Calculated properties

## Hf2SnN MAX phase
DFT (PBEsol) results
heat of formation: -1.15 eV/atom